r2SCAN gives CrCo4Ga3 in P4/mmm a Cr 3d contribution to N(E_F) in states per eV per Cr atom of 1.22, a Co 3d contribution to N(E_F) in states per eV per Co atom of 0.41, a Ga 4s contribution to N(E_F) in states per eV per Ga atom of 0.011 and a Ga 4p contribution to N(E_F) in states per eV per Ga atom of 0.13.
r2SCAN predicts that the Sc-Zr compound Sc3Zr2 in R-3m has a Sc 3d contribution to N(E_F) in states per eV per Sc atom of 1.08 and a Zr 4d contribution to N(E_F) in states per eV per Zr atom of 1.15.
r2SCAN gives the gold tin germanide Au8Sn2Ge in C2/m an Au 5d contribution to N(E_F) in states per eV per Au atom of 0.092, a Sn 5s contribution to N(E_F) in states per eV per Sn atom of 0.10, a Sn 5p contribution to N(E_F) in states per eV per Sn atom of 0.48, a Ge 4s contribution to N(E_F) in states per eV per Ge atom of 0.080 and a Ge 4p contribution to N(E_F) in states per eV per Ge atom of 0.44.
r2SCAN predicts that NbV5Mo6 in Immm has a Nb 4d contribution to N(E_F) in states per eV per Nb atom of 0.36, a V 3d contribution to N(E_F) in states per eV per V atom of 0.58 and a Mo 4d contribution to N(E_F) in states per eV per Mo atom of 0.45.
r2SCAN predicts that the Mg-Au-Sn compound MgAu14Sn in Amm2 has an Au 5d contribution to N(E_F) in states per eV per Au atom of 0.090, a Sn 5s contribution to N(E_F) in states per eV per Sn atom of 0.11 and a Sn 5p contribution to N(E_F) in states per eV per Sn atom of 0.49.
r2SCAN gives the strontium zinc silicide Sr3Zn3Si2 in Cmcm a Sr 4d contribution to N(E_F) in states per eV per Sr atom of 0.58, a Zn 3d contribution to N(E_F) in states per eV per Zn atom of 0.006 and a Si 3p contribution to N(E_F) in states per eV per Si atom of 0.29.
r2SCAN gives ordered Hf0.5Zr0.5PdCuIn in P-4m2 a Hf 5d contribution to N(E_F) in states per eV per Hf atom of 0.74, a Zr 4d contribution to N(E_F) in states per eV per Zr atom of 0.83, a Pd 4d contribution to N(E_F) in states per eV per Pd atom of 0.15, a Cu 3d contribution to N(E_F) in states per eV per Cu atom of 0.13, an In 5s contribution to N(E_F) in states per eV per In atom of 0.014 and an In 5p contribution to N(E_F) in states per eV per In atom of 0.24.
r2SCAN predicts that Ba4LuRe2O12 in R-3m has a Ba 5d contribution to N(E_F) in states per eV per Ba atom of 0.085, a Lu 5d contribution to N(E_F) in states per eV per Lu atom of 0.12, a Lu 4f contribution to N(E_F) in states per eV per Lu atom of 0.007, a Re 5d contribution to N(E_F) in states per eV per Re atom of 1.41 and an O 2p contribution to N(E_F) in states per eV per O atom of 0.14.